{"compound": "F3Tl", "space_group": "Pnma", "method": "r2SCAN", "computed VBM–CBM gap [eV]": 1.87}
{"compound": "MoO3", "space_group": "P4/nmm", "method": "mBJ", "computed VBM–CBM gap [eV]": 0.51, "observed": "MoO3 (Pnma): band gap 3.1 eV (n-type)"}
{"compound": "ullmannite-type BiIrS", "method": "r2SCAN", "computed VBM–CBM gap [eV]": 0.96}
{"compound": "BiSbSeTe2", "space_group": "Cm", "system": "ultrathin sheet, 2L", "method": "HSE06+D3(BJ)", "computed VBM–CBM gap [eV]": 0.82}
{"compound": "RuTlF6", "space_group": "R-3m", "system": "(11-20) surface, 7.7 Å film", "method": "HISS", "computed VBM–CBM gap [eV]": 3.98}
{"compound": "Ba4Mg3Si4Sr", "space_group": "Pm", "method": "HSE06", "computed VBM–CBM gap [eV]": 0.35}
{"compound": "FeGe2", "system": "(100)-oriented film, about 9 Å thick, with lead in place of the outermost germanium", "method": "HISS", "computed VBM–CBM gap [eV]": 0.00}
{"compound": "LuNbO8ScTa", "space_group": "P2", "method": "mBJ", "computed VBM–CBM gap [eV]": 4.48}
{"compound": "Mg2O3Zn", "space_group": "C2/c", "method": "ωB97X", "computed VBM–CBM gap [eV]": 9.44}
{"compound": "KScSe2", "system": "(11-20)-oriented film, ~14 Å thick, indexed on the ordered crystal's axes, outermost K replaced by Cs", "method": "PBEsol", "computed VBM–CBM gap [eV]": 1.38}
{"compound": "Au3BiCa4", "space_group": "R-3m", "method": "PBEsol", "computed VBM–CBM gap [eV]": 0.00}
{"compound": "(110)-oriented Mo5Pt4 surface", "space_group": "I4/mmm", "system": "5.9 Å thick layer", "method": "r2SCAN+SOC", "computed VBM–CBM gap [eV]": 0.00}
{"compound": "Co2InNb2", "space_group": "P4/mbm", "method": "HSE06", "computed VBM–CBM gap [eV]": 0.00}
{"compound": "Rh", "system": "(001)-oriented film, about 9 Å thick, with ruthenium in place of the outermost rhodium", "method": "PBEsol", "computed VBM–CBM gap [eV]": 0.00}
{"compound": "Ir2LuTi2", "space_group": "Fmmm", "method": "HSE06", "computed VBM–CBM gap [eV]": 0.00}
{"compound": "(11-20)-oriented O6TaTi2 surface", "space_group": "P-31m", "system": "5.0 Å thick layer", "method": "HSE06", "computed VBM–CBM gap [eV]": 1.22}
{"compound": "SrPtO3", "space_group": "Cmcm", "system": "(110) surface, 6.1 Å film", "method": "HSE06", "computed VBM–CBM gap [eV]": 1.38}
{"compound": "(10-10)-oriented Nb2Ru3Ti surface", "space_group": "P-3m1", "system": "3.8 Å thick layer", "method": "HSE06", "computed VBM–CBM gap [eV]": 0.00}
{"compound": "(11-20)-oriented CsRhSe2 surface", "space_group": "R3m", "system": "7.8 Å thick layer", "method": "HSE06", "computed VBM–CBM gap [eV]": 1.34}
{"compound": "(10-10)-oriented Au3Cu surface", "space_group": "R-3m", "system": "8.2 Å thick layer", "method": "HSEsol", "computed VBM–CBM gap [eV]": 0.00, "observed": "bulk Au3Cu (ordered L1_2, Pm-3m): band gap 0 eV (metallic, no gap)"}
{"compound": "(110)-oriented Al4CoCuRu2 surface", "space_group": "P4mm", "system": "6.3 Å thick layer", "method": "PBEsol", "computed VBM–CBM gap [eV]": 0.00}
{"compound": "(001)-oriented As2Zn surface", "space_group": "P4_32_12", "system": "19.3 Å thick layer", "method": "HSEsol", "computed VBM–CBM gap [eV]": 1.72, "observed": "bulk As2Zn (P21/c): band gap 0.9 eV (298 K)"}
{"compound": "(110)-oriented Au2CaCuIn3Y2 surface", "space_group": "Amm2", "system": "7.1 Å thick layer", "method": "r2SCAN+SOC", "computed VBM–CBM gap [eV]": 0.00}
{"compound": "(010)-oriented Cd2MgS5Zn2 surface", "space_group": "Imm2", "system": "7.9 Å thick layer", "method": "HISS+SOC", "computed VBM–CBM gap [eV]": 3.54}